## Mo/Al(111) (single adatom)
r2SCAN+rVV10 results
remark: functionals disagree on its spin
shortest adatom–Al bond length at the global-minimum site: 2.50 Å
height h at the preferred adsorption site, above the top atom of the clean surface: 1.77 Å
Hirshfeld spin moment (absolute value) of the adsorbed atom at its global-minimum adsorption site: 2.77 μ_B